At the DFT-PBEsol level, Sc4AlN5 (R-3m) (remark: without LO-TO splitting) shows a highest zone-center phonon of 691 cm-1. At the DFT-PBEsol level, NbZr2O6 (I4/mmm) shows a density of states within about 0.2 eV of the Fermi level of 0.512 states/eV per atom. At the DFT-PBE level, Al3PAsSb (Cm) (remark: doubtful) shows a hole mass (harmonic mean over directions) of 0.410 m_e. According to DFT-PBE, MgZnO2 (P-4m2) (-1% biaxial strain in the (001) plane) has a lowest optical phonon at the zone centre (negative if imaginary) of 175.9 cm⁻¹ and a mean electronic relative permittivity of 3.755. According to DFT (LDA), SnPbSeTe (P21/m) (+1.2% biaxial strain in the (100) plane) has a mean in-plane stress, positive in tension of 1.129 GPa. At the HSE06@PBE level, InGaAl4N6 (P3m1) (-0.75% biaxial strain in the (0001) plane) shows a theoretical band gap of 2.56 eV. According to DFT-PBEsol, Ni2In3 (P-3m1) (+2% biaxial strain in the (0001) plane) has a density of states within about 0.2 eV of the Fermi level of 0.363 states/eV per atom and a mean in-plane stress, positive in tension of 3.819 GPa. At the PBE+D3(BJ) level, WMoS2Se2 (P-6m2) (-1.5% equibiaxial strain in (0001)) shows a lattice constant a of 3.164 Å, a lattice constant c of 12.47 Å, a density of 7.708 g/cm³, a mean distance to the nearest neighbour of 2.459 Å, a shortest distance from S to its first shell of neighbours of 2.403 Å and a longest distance from S to its first shell of neighbours of 2.403 Å. At the rigid-ion Morse (force field) level, CaAl2TiO6 (P4/mmm) shows a volume of 10.0 Å³/atom. According to DFT (LDA), Ta4WTi2C7 (Cm) (-1.6% equibiaxial strain in (001)) (remark: doubtful: the average over energy may be far from the value at the Fermi level itself, and can even change the other way) has a density of states within about 0.4 eV of the Fermi level of 0.316 states/eV per atom. According to DFT-HSE06, a sheet of SnMoTe4 has a theoretical band gap of 0.00 eV. At the DFT (LDA) level, Te-I shows a bulk modulus of 40 GPa. Experiment gives it a bulk modulus of 23 GPa (measurement temperature between 1 and 300 K). At the DFT-PBE level, Cs2AgInI6 (Fm-3m) shows a theoretical band gap of 0.00 eV. According to DFT (LDA), SrVS3 (P63/mmc) has a magnetic moment of 0.14 μB/atom. According to DFT-r2SCAN, K4HBr3 (P4/mmm) (remark: doubtful: it includes the strain energy of another functional's geometry) has a formation energy of -1.61 eV/atom. At the DFT (LDA) level, MoSeTe (P-6m2) (+1% biaxial strain in the (0001) plane) (remark: without LO-TO splitting) shows a highest zone-center phonon of 332 cm-1.